Calculations on chalcopyrite BeSiAs2 [I-42d, #122] with HSE06 yield an average volume per atom of 18.9 Å³ per atom.
With r2SCAN, for the best-conducting or the mean polarisation, we obtain for MgZr2N3 [Immm] a lowest plasmon energy for the most conductive or the average polarisation of 2.14 eV.
With rev-vdW-DF2, we obtain for HgNbS2 [P6_3/mmc, #194] a mass density of 6.86 g/cm^3 and a N(E_F) of 0.70 per eV per atom.
Calculations on RbCaI3 [Pnma, #62] (gap: G0W0) with G₀W₀@r2SCAN yield a calculated G0W0 direct quasiparticle gap of 6.10 eV.
Calculations on OsAl2 [P6222] with r2SCAN yield a calculated energy band gap of 0.48 eV.
Calculations on Sc17Ti18N36 [I-4m2] with r2SCAN yield a calculated energy band gap of 0.00 eV.
Calculations on Li3AgTa2Nb2O12 [Pn-3] with HSE06 (remark: without LO-TO splitting) yield a highest phonon wavenumber at q = 0 (without LO–TO splitting) of 920 cm-1.
Calculations on Ca2FePdH6 [P-3m1, #164] with r2SCAN yield a total magnetic moment per atom of 0.00 μB/atom.
Calculations on the (10-1) surface of YAl3O6 [C2/m] with r2SCAN yield a γ_surf of 1.26 J/m².
Calculations on BaCu6O4 [P2_1/c, #14] with r2SCANh yield a total magnetic moment per atom of 0.00 μB/atom.
With r2SCAN, we obtain for lithium ozonide [Imm2, #44] a mass density of 2.33 g/cm^3, an energy above the lowest-energy combination of other phases of 123 meV per atom and a cohesive energy E_c of 3.16 eV per atom.
With r2SCAN+rVV10, we obtain for ScSnS3 [R3, #146] a total magnetic moment per atom of 0.00 μB/atom.
With r2SCAN, we obtain for the (001) surface of NdNiSb2 [P4/nmm] (no spin) a work function Φ of 4.72 eV.
With r2SCAN, we obtain for Ru5Si3 [Pbam, #55] an average volume per atom of 12.9 Å³ per atom.
With HSE06, we obtain for PbDyBi3Si3O13 [P6_3, #173] (remark: 4f levels left out) a calculated minimum direct band gap of 5.11 eV.
With r2SCAN, we obtain for SrCaNi2H6 [Fm-3m, #225] a reflectivity difference ΔR between polarisations at λ = 555 nm of 0 points.